compound, space group, system, method, remark, CBM depth below vacuum [eV]
Rb2NiCl5 (100) surface, "I4mm, no. 107", 17.6-Å-thick slab, HISS, -, 6.09
Sc2Ga3AlN6 (100) surface, "C2/m, no. 12", 9.1-Å-thick slab, r²SCAN+SOC, -, 2.85
MnCoO4, Imma, "(110) surface, 8.0 Å film", r2SCAN, doubtful, 6.09
cadmium(II) oxide (CdO), "P6_3/mmc, no. 194", "(10-10) slab, 10.0-Å-thick slab", PBEsol, -, 4.95
strontium stannate (SrSnO3), "R-3c, no. 167", "(11-20) slab, 5.8-Å-thick slab", r²SCAN+D3(BJ)-ATM, -, 3.46
Mg3SSe2 (100) surface, "Immm, no. 71", 5.7-Å-thick slab, r2SCAN, -, 3.90
NiTi2O5 (001) surface, "Cmcm, no. 63", 14.8-Å-thick slab, r²SCAN+rVV10, -, 3.40
CdHfF6, Fm-3m, "(001) surface, 12.6 Å film", PBEsol, -, 4.36
ilmenite-type zinc metagermanate (10-11) surface, -, 8.2-Å-thick slab, LDA, -, 5.37
double perovskite strontium yttrium tantalate (010) surface, -, 8.8-Å-thick slab, r2SCAN, -, 1.80
tetragonal thallium monosulfide (100) surface, "I4/mcm, no. 140", 7.7-Å-thick slab, LDA, -, 4.62
CaTlI3, "P2_1/m, no. 11", "sheet, 1 monolayer", HSE06, -, 2.40